Within rev-vdW-DF2//r2SCAN+rVV10, the reaction O-SiH3* + glycol → O-SiH2(OCH2CH2OH)* + H2 (co-reactant's ligand exchange; following O-H* + SiH3(NiPr2) → O-SiH3* + HNiPr2; the grafted Si is bonded to one O of the surface) on α-cristobalite SiO$_2$(101) at a hydroxyl coverage of 4.9 nm⁻² (one OH per silanol Si) (1.63 nm² supercell) (remark: not checked against measurements) is found to have an adsorption energy before reaction (negative if bound) of -0.98 eV, a reaction energy (from the separated reactants to the separated products) of -1.45 eV, a reaction energy (from the separated reactants to the separated products, at the best site found) of -1.57 eV, a reaction energy (from the separated reactants to the adsorbed products, before desorption) of -1.50 eV and a desorption energy of the gaseous product of 0.05 eV.